crystal; space group; case; method; remark; ionization energy [eV]; measured
high-pressure rhombohedral KO₃Cl(11-20) surface; -; d_slab = 11.4 Å; r²SCAN; -; 6.70; -
Pb₃SSeTe(11-20) surface; P3m1; d_slab = 4.3 Å; r²SCAN; -; 4.97; -
GeBiSbTe4; R3m; sheet, 1 layer; PBEsol; -; 5.11; -
SnPtS₄; -; sheet; PBE; -; 6.04; -
InAlS₃(10-10) surface; R-3; d_slab = 3.7 Å; PBE+D3; -; 6.40; -
Ga3AsSb2; I-4m2; (100) surface, 8.5 Å film; HSE03; -; 4.85; -
WSSe; R3m; sheet, 2L; PBE+D3(BJ); doubtful; 4.34; -
trirutile-type MgTa₂O₆(001) surface; -; d_slab = 13.8 Å; LDA; -; 7.75; -
Bi2Te3; R-3m; sheet, 1 layer; HSE06@PBE; -; 5.61; Bi2Te3 (R-3m): ionisation energy = 5.3 eV (photoemission threshold)
Sc2AlN3; -; (10-10) film, about 8 Å thick ({211} on the underlying cubic axes), with Lu for the outermost Sc; PBEsol; -; 3.31; -
CdInAlO4; R3m; (11-20) surface, 6.7 Å film; HSE06; -; 7.05; -
In₂Ga₄SeS₅; Cm; sheet, 2L; PBEsol+D3(BJ); doubtful; 5.76; -
γ-Y₂Si₂O₇(010) surface; -; d_slab = 10.8 Å; rev-vdW-DF2; -; 6.74; -
GeSb₂Te₄; R3m; sheet, 2L; RPBE; doubtful; 4.87; -
xenotime YPO₄(110) surface; -; d_slab = 4.9 Å; PBEsol; -; 7.40; -
wurtzite MgS; P63mc; (10-10) surface, 10.5 Å film; WC; -; 6.43; -